{"formula": "monoclinic SnCu2Pt8", "sg": "C2/m, #12", "xc": "r²SCAN", "colour CIELAB (L*)": 85, "colour CIELAB (a*)": 0.00, "colour CIELAB (b*)": 5, "colour CIELAB (C*)": 5}
{"formula": "AgIn", "sg": "Pmmn", "xc": "r²SCAN", "colour CIELAB (L*)": 91, "colour CIELAB (a*)": 0.00, "colour CIELAB (b*)": -1, "colour CIELAB (C*)": 1}
{"formula": "BaPt2Zn3", "sg": "Cmcm", "xc": "r²SCAN", "colour CIELAB (L*)": 81, "colour CIELAB (a*)": -1, "colour CIELAB (b*)": 7, "colour CIELAB (C*)": 7}
{"formula": "cubic Ni3MgN", "sg": "Pm-3m, #221", "xc": "r²SCAN", "colour CIELAB (L*)": 68, "colour CIELAB (a*)": 9, "colour CIELAB (b*)": -10, "colour CIELAB (C*)": 13}
{"formula": "Ti6InGa", "sg": "P-6m2", "xc": "r²SCAN", "colour CIELAB (L*)": 78, "colour CIELAB (a*)": 3, "colour CIELAB (b*)": 2, "colour CIELAB (C*)": 3}
{"formula": "orthorhombic SnMgAgSe4", "sg": "Imma, #74", "xc": "r2SCAN+rVV10", "colour CIELAB (L*)": 50, "colour CIELAB (a*)": 2, "colour CIELAB (b*)": -9, "colour CIELAB (C*)": 9}
{"formula": "monoclinic Au3Ag8Pd", "sg": "P2/m, #10", "xc": "r²SCAN", "colour CIELAB (L*)": 89, "colour CIELAB (a*)": -2, "colour CIELAB (b*)": 16, "colour CIELAB (C*)": 16}
{"formula": "Sc2HfNbO", "sg": "P4/mmm", "xc": "r²SCAN", "colour CIELAB (L*)": 79, "colour CIELAB (a*)": 1, "colour CIELAB (b*)": 2, "colour CIELAB (C*)": 3}
{"formula": "tetragonal Ir4TaLa2Ge3", "sg": "P-4m2, #115", "xc": "r²SCAN", "colour CIELAB (L*)": 71, "colour CIELAB (a*)": 2, "colour CIELAB (b*)": -4, "colour CIELAB (C*)": 4}
{"formula": "Y5AsTe4", "sg": "I4/mmm", "xc": "r2SCAN+rVV10", "colour CIELAB (L*)": 53, "colour CIELAB (a*)": 4, "colour CIELAB (b*)": -4, "colour CIELAB (C*)": 5}
{"formula": "Ba2PdGa3", "sg": "Fmmm", "xc": "r²SCAN", "colour CIELAB (L*)": 83, "colour CIELAB (a*)": -5, "colour CIELAB (b*)": 23, "colour CIELAB (C*)": 24}
{"formula": "monoclinic Au3Ag2Mg4", "sg": "C2/m, #12", "xc": "r²SCAN", "colour CIELAB (L*)": 88, "colour CIELAB (a*)": 2, "colour CIELAB (b*)": -2, "colour CIELAB (C*)": 3}
{"formula": "tetragonal CoMn2CrN", "sg": "P4/mmm, #123", "xc": "r²SCAN", "colour CIELAB (L*)": 76, "colour CIELAB (a*)": -4, "colour CIELAB (b*)": 6, "colour CIELAB (C*)": 7}
{"formula": "YThAl6", "sg": "P-6m2", "xc": "r²SCAN", "colour CIELAB (L*)": 86, "colour CIELAB (a*)": -4, "colour CIELAB (b*)": 5, "colour CIELAB (C*)": 6}
{"formula": "monoclinic ZnLa6Se5", "sg": "C2/m, #12", "xc": "r2SCAN+rVV10", "colour CIELAB (L*)": 59, "colour CIELAB (a*)": 14, "colour CIELAB (b*)": 15, "colour CIELAB (C*)": 21}
{"formula": "cubic InPtRhY", "sg": "F-43m, #216", "xc": "r²SCAN", "colour CIELAB (L*)": 72, "colour CIELAB (a*)": 1, "colour CIELAB (b*)": 2, "colour CIELAB (C*)": 3}
{"formula": "rhombohedral Cu9Y2Ca", "sg": "R-3m, #166", "xc": "r²SCAN", "colour CIELAB (L*)": 84, "colour CIELAB (a*)": -1, "colour CIELAB (b*)": 9, "colour CIELAB (C*)": 9}
{"formula": "YScZr2", "sg": "Amm2", "xc": "r²SCAN", "colour CIELAB (L*)": 82, "colour CIELAB (a*)": -1, "colour CIELAB (b*)": 1, "colour CIELAB (C*)": 1}
{"formula": "Au5Al", "sg": "C2/m", "xc": "r²SCAN", "colour CIELAB (L*)": 87, "colour CIELAB (a*)": 1, "colour CIELAB (b*)": 15, "colour CIELAB (C*)": 15}
{"formula": "monoclinic Rh3Ca2P2", "sg": "C2/m, #12", "xc": "r²SCAN", "colour CIELAB (L*)": 73, "colour CIELAB (a*)": 1, "colour CIELAB (b*)": 2, "colour CIELAB (C*)": 3}
{"formula": "cubic BiInAg", "sg": "F-43m, #216", "xc": "r2SCAN+rVV10", "colour CIELAB (L*)": 88, "colour CIELAB (a*)": 3, "colour CIELAB (b*)": 3, "colour CIELAB (C*)": 5}
{"formula": "Sr4Pt3Bi8", "sg": "P-4m2", "xc": "r2SCAN+rVV10", "colour CIELAB (L*)": 79, "colour CIELAB (a*)": 4, "colour CIELAB (b*)": 18, "colour CIELAB (C*)": 18}
{"formula": "Ni2RhPt", "sg": "I-4m2", "xc": "r²SCAN", "colour CIELAB (L*)": 88, "colour CIELAB (a*)": -1, "colour CIELAB (b*)": 5, "colour CIELAB (C*)": 5}
{"formula": "tetragonal Mg2LaSr", "sg": "P4/mmm, #123", "xc": "r²SCAN", "colour CIELAB (L*)": 80, "colour CIELAB (a*)": -3, "colour CIELAB (b*)": 9, "colour CIELAB (C*)": 9}
{"formula": "Rb3Cu8S6", "sg": "C2/m", "xc": "r²SCAN", "colour CIELAB (L*)": 54, "colour CIELAB (a*)": 0.00, "colour CIELAB (b*)": -6, "colour CIELAB (C*)": 6}
{"formula": "monoclinic Au8Pt2Pd", "sg": "C2/m, #12", "xc": "r²SCAN", "colour CIELAB (L*)": 81, "colour CIELAB (a*)": 1, "colour CIELAB (b*)": 4, "colour CIELAB (C*)": 4}
{"formula": "orthorhombic Au2RhHf", "sg": "Pmmn, #59", "xc": "r²SCAN", "colour CIELAB (L*)": 74, "colour CIELAB (a*)": 3, "colour CIELAB (b*)": -5, "colour CIELAB (C*)": 6}
{"formula": "VAlAsO", "sg": "P4/nmm", "xc": "r²SCAN", "colour CIELAB (L*)": 75, "colour CIELAB (a*)": -6, "colour CIELAB (b*)": 5, "colour CIELAB (C*)": 7}
{"formula": "orthorhombic AuMoTi3", "sg": "Cmcm, #63", "xc": "r²SCAN", "colour CIELAB (L*)": 83, "colour CIELAB (a*)": -1, "colour CIELAB (b*)": 2, "colour CIELAB (C*)": 2}
{"formula": "cubic RhCo4Hf", "sg": "F-43m, #216", "xc": "r²SCAN", "colour CIELAB (L*)": 79, "colour CIELAB (a*)": 4, "colour CIELAB (b*)": -2, "colour CIELAB (C*)": 4}
{"formula": "tetragonal In3Au4", "sg": "I4/mmm, #139", "xc": "r²SCAN", "colour CIELAB (L*)": 88, "colour CIELAB (a*)": 1, "colour CIELAB (b*)": 0.00, "colour CIELAB (C*)": 1}
{"formula": "orthorhombic La3Ge2Cl", "sg": "Immm, #71", "xc": "r²SCAN", "colour CIELAB (L*)": 67, "colour CIELAB (a*)": -1, "colour CIELAB (b*)": -3, "colour CIELAB (C*)": 3}